Simulation summary

Task: estimate the r2SCAN+rVV10 with HSE06 band edges result for tetragonal SnO₂ (100) covered by SnSe (010) (Cmcm).
Answer: ΔEv (film relative to the substrate) 3.50 eV and ΔEc (film relative to the substrate) 1.14 eV